| crystal | space group | case | functional | electron affinity [eV] |
|---|---|---|---|---|
| Sr4Te3Se | P2/c | (010) surface plane, outermost layer Sr2Te2, subsurface Sr2TeSe, from the bulk band edges | r2SCAN+rVV10 | 2.7 |
| RuIn3 | P42/mnm | (111) surface plane, outermost layer In, subsurface 2 In, from the bulk band edges | hybrid DFT (HSE06) | 3.8 |
| Sn6SiO8 | F-43m | (100) surface, ending in half a plane of Sn over 2 O, from the bulk band edges | DFT (r2SCAN) | 2.7 |
| K2PaF7 (potassium heptafluoroprotactinate(V)) | C2/c | (10-1) surface plane, outermost layer F, subsurface K, from the bulk band edges | hybrid DFT (HSE06) | 3.1 |
| Ba4TiP4 | P-43n | (100) surface plane, outermost layer 4 Ba (out of Ba4P2), subsurface 2 Ba, 2 P, 4 P and 3 Ti, from the bulk band edges | hybrid DFT (HSE06) | 1.0 |
| C2H2AgClN2S2 | P212121 | (001) surface plane, outermost layer H, subsurface N, from the bulk band edges | hybrid DFT (HSE06) | 3.1 |
| AgAlSeS | I212121 | (110) surface plane, outermost layer Se, subsurface AgAl, from the bulk band edges | hybrid DFT (HSE06) | 4.0 |
| Sr2Ca(PO4)2 | R-3m | (01-15) surface plane, outermost layer O, subsurface 2 O, from the bulk band edges | DFT (r2SCAN) | 0.5 |
| Ti2Pt2GaSb | I-42d | (101) surface, ending in half a plane of Pt over TiSb, Pt and TiGa, from the bulk band edges | DFT (r2SCAN) | 3.7 |
| BiTe2 | C2/m | (010) surface plane, outermost layer BiTe2, subsurface BiTe2, from the bulk band edges | r2SCAN+rVV10 | 4.4 |
| MgIn2TiO6 | R3 | (11-20) surface plane, outermost layer O, subsurface O and O, from the bulk band edges | hybrid DFT (HSE06) | 3.4 |
| La2OSe2 | Pnma | (001) surface plane, outermost layer Se, subsurface La, La, O, Se and Se, from the bulk band edges | hybrid DFT (HSE06) | 3.7 |